Calculated properties

At the PET-OMat-S (machine-learned potential) level, MnFe2Ni3 [Pmmm] shows a shear modulus (Hill average) of 63.06 GPa, a Young's modulus (Hill average) of 155.2 GPa, a Poisson's ratio (Hill average) of 0.231, a longitudinal speed of sound in a polycrystal of 4.654 km/s, a transverse speed of sound in a polycrystal of 2.753 km/s and an elastic Debye temperature of 403.4 K.
According to MACE-MPA-0 (machine-learned potential), NbO₆Pb₂Zr [P4/m, no. 83] has a shear modulus (Hill average) of 49.55 GPa, a Young's modulus (Hill average) of 133.6 GPa, an elastic constant C11 of 194.2 GPa, an elastic constant C12 of 113.5 GPa, an elastic constant C13 of 113.0 GPa and an elastic constant C33 of 268.6 GPa.
At the SevenNet-l3i5 (machine-learned potential) level, As₂CrMn [Pmc2₁, no. 26] shows a shear modulus (Hill average) of 53.62 GPa and a Young's modulus (Hill average) of 136.1 GPa.
According to MACE-MPA-0 (machine-learned potential), Fe₃Ni₈Pt [Pmmm, no. 47] has a shear modulus (Hill average) of 102.5 GPa, a Young's modulus (Hill average) of 265.5 GPa and a Poisson's ratio (Hill average) of 0.294.
At the EAM (force field) level, CoNiPd₂ [Pmmm, no. 47] shows a shear modulus (Hill average) of 56.32 GPa, a Young's modulus (Hill average) of 152.5 GPa, a Poisson's ratio (Hill average) of 0.354, a longitudinal speed of sound in a polycrystal of 4.884 km/s, a transverse speed of sound in a polycrystal of 2.324 km/s and an elastic Debye temperature of 329.7 K.
According to PBE, ordered InAl₀.₇₅Ga₀.₂₅O₃ [R3, no. 146] has a shear modulus (Hill average) of 86.42 GPa, a Young's modulus (Hill average) of 220.9 GPa, a highest zone-centre vibration of the computed cell of 652.8 cm⁻¹, a Poisson's ratio (Hill average) of 0.278, a longitudinal speed of sound in a polycrystal of 6.746 km/s and a transverse speed of sound in a polycrystal of 3.740 km/s.
According to PET-OMat-S (machine-learned potential), ordered Sc₀.₅In₀.₅N [R3̄m, no. 166] has a shear modulus (Hill average) of 94.41 GPa, a Young's modulus (Hill average) of 240.3 GPa, an elastic constant C11 of 342.0 GPa, an elastic constant C12 of 107.1 GPa, an elastic constant C13 of 92.45 GPa and an elastic constant C33 of 320.2 GPa.
According to PET-OMat-S (machine-learned potential), CeFeNiSi [Cmcm, no. 63] has a shear modulus (Hill average) of 34.25 GPa and a Young's modulus (Hill average) of 93.79 GPa.
According to PBEsol, wurtz-stannite CdGeLi₂O₄ has a shear modulus (Hill average) of 34.95 GPa and a Young's modulus (Hill average) of 91.51 GPa.
At the PBE+D3(BJ) level, BrMoP [P6₃mc, no. 186] (remark: doubtful) shows a shear modulus (Hill average) of 45.54 GPa, a Young's modulus (Hill average) of 110.4 GPa, an elastic constant C11 of 178.0 GPa, an elastic constant C12 of 43.38 GPa, an elastic constant C13 of 28.95 GPa and an elastic constant C33 of 73.52 GPa.
According to PET-OMAD-S (machine-learned potential), Pt2Cd3Ga [Pn-3m] has a shear modulus (Hill average) of 11.46 GPa, a Young's modulus (Hill average) of 33.10 GPa, a highest zone-centre vibration of the computed cell of 178.5 cm⁻¹, a Poisson's ratio (Hill average) of 0.445, a longitudinal speed of sound in a polycrystal of 3.256 km/s and a transverse speed of sound in a polycrystal of 1.028 km/s.
At the SevenNet-0 (machine-learned potential) level, In2Sn2O6IBr [Fmmm] shows a shear modulus (Hill average) of 37.31 GPa, a Young's modulus (Hill average) of 98.40 GPa, a highest zone-centre vibration of the computed cell of 616.4 cm⁻¹ and an energy of mixing from InSnO3Br and InSnO3I in the Pmmm structure of 2.810 meV/atom.
At the MACE-MPA-0 (machine-learned potential) level, Hf3Mo2WC3N3 [P31m] shows a shear modulus (Hill average) of 92.08 GPa, a Young's modulus (Hill average) of 244.9 GPa, a highest zone-centre vibration of the computed cell of 491.2 cm⁻¹ and an energy of mixing from HfMoCN and HfWCN in the P3m1 structure of 1.625 meV/atom.
At the GFN1-xTB (tight binding) level, zinc-blende Si₀.₅Ge₀.₅ shows a shear modulus (Hill average) of 39.07 GPa, a Young's modulus (Hill average) of 100.1 GPa, an energy of mixing from Ge and Si in the Fd-3m structure of -50.40 meV/atom, a Poisson's ratio (Hill average) of 0.281, a longitudinal speed of sound in a polycrystal of 5.962 km/s and a transverse speed of sound in a polycrystal of 3.288 km/s.
At the MEAM (force field) level, Si7C [P-43m] shows a shear modulus (Hill average) of 65.88 GPa, a Young's modulus (Hill average) of 164.4 GPa, an energy of mixing from Si and C in the Fd-3m structure of 136.7 meV/atom, a Poisson's ratio (Hill average) of 0.247, a Vickers hardness (empirical estimate) of 9.948 GPa and a longitudinal speed of sound in a polycrystal of 8.932 km/s.
According to MACE-MPA-0 (machine-learned potential), ordered Li₂Se₀.₇₅S₀.₂₅ [Pm3̄m, no. 221] has a shear modulus (Hill average) of 27.59 GPa, a Young's modulus (Hill average) of 65.03 GPa, a highest zone-centre vibration of the computed cell of 421.2 cm⁻¹, an energy of mixing from Li2Se and Li2S in the Fm-3m structure of 6.782 meV/atom, a Poisson's ratio (Hill average) of 0.178 and a longitudinal speed of sound in a polycrystal of 5.278 km/s.